Computed values

## SrTiPt2Ga intermetallic (space group I-4m2), (001)-plane biaxial strain: -1%
PET-OMAD-S (machine-learned potential) results
frequency of the lowest Γ-point optical mode (negative values denote imaginary frequencies): 94.42 cm^-1

## Ga3AlN3As (space group Cm)
r2SCAN results
remark: without LO-TO splitting
highest phonon wavenumber at q = 0 (without LO–TO splitting): 603 cm^-1

## V2TiS5Te (space group P3m1)
rVV10 results
DOS within ~0.2 eV of EF: 0.569 states/eV per atom
spin polarization near EF: -35.34 %
Hill-averaged shear modulus GH: 20.55 GPa
Hill Young's modulus EH: 53.61 GPa
elastic stiffness constant C11: 139.0 GPa
elastic stiffness constant C12: 48.54 GPa

## Ag2AcBS4 (space group I222), [100] axis strained uniaxially by -2.4%
TPSS results
computed bandgap: 0.72 eV

## Ti2HfVGe2 (space group P-4m2)
PBEsol results
bulk modulus B0: 142 GPa

## TaNbCo3Ag (space group R3m)
vdW-DF2 results
DOS within ~0.2 eV of EF: 1.305 states/eV per atom

## copper gold arsenide (CuAu5As2) (space group I4/mmm)
r2SCAN results
maximum zone-centre vibrational frequency of the computational cell: 298.4 cm^-1

## InBNAs (space group R3m)
PET-OMat-S (machine-learned potential) results
bulk modulus B0: 109 GPa

## D0c AlPt3
LDA+SOC results
V/N: 14.3 Å3/atom

## matlockite-type BaFCl (space group P4/nmm)
PBEsol results
frequency of the lowest Γ-point optical mode (negative values denote imaginary frequencies): 80.25 cm^-1
mean electronic dielectric constant ε∞: 3.068
polarization-averaged long-wavelength refractive index: 1.752
signed birefringence (nε − nω): -0.012
experiment: refractive index = 1.64 (tetragonal, single value)

## AlInCdSe3Te (space group P1), under uniaxial strain of +3.6% in the [100] direction, other dimensions fixed
r2SCAN results
average nearest-neighbor distance: 2.519 Å
shortest center-to-vertex distance in the Al coordination polyhedron: 2.416 Å
largest Al–ligand distance in the first coordination shell: 2.644 Å

## TaPd2P2 (space group P-3m1), on the lattice of ZrPd2P2
LAK results
DOS within ~0.2 eV of EF: 0.492 states/eV per atom

## Cd3Mg3Se5Te (space group P3m1)
PBEsol results
elastic stiffness constant C13: 34.00 GPa
elastic stiffness constant C33: 71.09 GPa
elastic stiffness constant C44: 12.66 GPa
νH: 0.362
isotropic aggregate VP: 3.792 km/s
S-wave velocity of the polycrystalline material: 1.762 km/s

## In3P2As (space group Pmn21)
r2SCAN results
theoretical density: 5.004 g/cm^3
average nearest-neighbor distance: 2.569 Å
lattice constant a: 4.224 Å
b-axis length: 12.68 Å
unit-cell parameter c: 5.962 Å
avg. NN distance at the In site (4 neighbors): 2.586 Å

## In6PAs4Sb (space group P3m1)
HSE06 results
computed bandgap: 0.00 eV

## Zr3Te2Se (space group R32)
r2SCAN results
maximum zone-centre vibrational frequency of the computational cell: 230.3 cm^-1
ZrTe–ZrSe mixing energy (P-6m2 endmembers as reference): 44.26 meV atom⁻¹

## yttrium iridium phosphide (YIrP2) (space group I-4m2), lattice parameters set to YNiP2 values
PBEsol results
remark: without LO-TO splitting
highest phonon wavenumber at q = 0 (without LO–TO splitting): 507 cm^-1

## Ca3NbN3 (space group Cmcm)
PBEsol+DMFT results
highest long-lived on-site d-electron moment in the paramagnetic (PM) phase: 0.000 μ_B
largest instantaneous d-shell magnetic moment: 1.544 μ_B

## Mg2OS (space group Pmmn), at 2 GPa
r2SCAN results
remark: without LO-TO splitting
highest phonon wavenumber at q = 0 (without LO–TO splitting): 636 cm^-1

## Ti3Mn2Fe (space group P4/mmm)
PBEsol+DMFT results
highest long-lived on-site d-electron moment in the paramagnetic (PM) phase: 0.412 μ_B
largest instantaneous d-shell magnetic moment: 1.941 μ_B
QP mass enhancement: 1.381

## LuScAu2O6 (space group P2/m), +3% biaxial strain in the (100) plane
PBEsol results
V/N: 13.9 Å3/atom

## TaRhPtCu (space group F-43m)
AM05 results
enthalpy of formation: -0.40 eV per atom

## lutetium scandium indium sulfide (LuScIn4S8) (space group C2/m)
r2SCAN+SOC results
V/N: 23.9 Å3/atom

## GaSbO4 (space group P21/c)
HSE06 results
computed bandgap: 3.10 eV

## Zn3Mg3Te5Se (space group Cm)
PET-OMAD-S (machine-learned potential) results
remark: doubtful: it includes the strain energy of another functional's geometry
enthalpy of formation: -0.55 eV per atom

## Na2GeBr4 (space group Cmmm)
MACE-MPA-0 (machine-learned potential) results
V/N: 31.5 Å3/atom

## magnesium mercury oxide (Mg6HgO7) (space group Immm)
vdW-DF-C09 results
computed Eg (direct): 1.843 eV

## VNb2 intermetallic (space group I4/mmm)
BEEF-vdW results
DOS within ~0.2 eV of EF: 1.646 states/eV per atom
average band velocity magnitude at EF: 3.747 10⁵ m/s

## In4S5Te (space group C2/m)
PBEsol results
V/N: 24.2 Å3/atom

## B20 RhGe
PBEsol results
remark: doubtful
λ: 0.140
mean free path of electrons at 300 K: 12.17 nm

## Ti2NbPd intermetallic (space group Fm-3m)
HSE06 results
remark: without LO-TO splitting
highest phonon wavenumber at q = 0 (without LO–TO splitting): 233 cm^-1

## Ga2InP2Sb (space group Cm)
r2SCAN results
electron effective mass: 0.08 m0